{"compound": "monoclinic InAl2AsBi2", "space_group": "Cm, No. 8", "method": "r²SCAN", "avg. NN distance at the Bi site (4 neighbors) [Å]": 2.794}
{"compound": "S", "space_group": "R-3m", "method": "GGA-PBE", "remark": "doubtful: it includes the strain energy of another functional's geometry", "total energy with respect to the P3221 structure [meV per atom]": 483.1}
{"compound": "cubic InF3", "space_group": "Pm-3m, No. 221", "system": "-2% biaxial strain parallel to (110)", "method": "GW (G0W0@PBE)", "calculated electronic band gap [eV]": 7.29, "experiment": "unstrained InF3 (R-3c): band gap 8.2 eV"}
{"compound": "orthorhombic Ni2Co3Mn3N2", "space_group": "Pmmm, No. 47", "method": "optB88-vdW", "remark": "doubtful: it includes the strain energy of another functional's geometry", "formation energy per atom [eV/atom]": -0.12}
{"compound": "Ga4Se3S", "space_group": "P3m1", "system": "+2.4% shear strain between [11-20] and [0001]", "method": "HSE06@PBE", "calculated E_g (direct) [eV]": 1.742}
{"compound": "tetragonal LuSi2TaO8", "space_group": "I-4m2, No. 119", "method": "GGA-PBE", "directional harmonic mean hole mass ⟨1/m_h*⟩⁻¹ [m₀]": 3.687}
{"compound": "rhombohedral ZnCdSeTe", "space_group": "R3m, No. 160", "method": "r²SCAN", "formation energy per atom [eV/atom]": -0.67}
{"compound": "monoclinic Cu3Ni2", "space_group": "C2/m, No. 12", "method": "MACE-MPA-0 (machine-learned potential)", "lowest optical phonon frequency at Γ (imaginary shown as negative) [cm⁻¹]": 131.1}
{"compound": "PAsO4", "space_group": "Pnma", "system": "-2% biaxial strain in the (100) plane", "method": "LDA", "directional harmonic mean hole mass ⟨1/m_h*⟩⁻¹ [m₀]": 2.225, "strain energy E_s [meV per atom]": 4.745, "half-trace of the in-plane stress tensor (compression negative) [GPa]": -3.328}
{"compound": "WMoSTe3", "space_group": "Imm2", "system": "-3% biaxial strain in the (010) plane, other dimensions held", "method": "r²SCAN", "calculated E_g (direct) [eV]": 0.671}
{"compound": "rhombohedral Fe2LuO4", "space_group": "R-3m, No. 166", "system": "spin-paired calculation", "method": "GGA-PBEsol", "DOS within ~0.2 eV of E_F [states/eV per atom]": 1.004, "ΔE relative to the FM-initialized calculation [meV per Fe atom]": 683.0}
{"compound": "epsilon-Ag3Sn", "space_group": "Pmmn", "method": "GGA-PBEsol", "DOS within ~0.2 eV of E_F [states/eV per atom]": 0.290}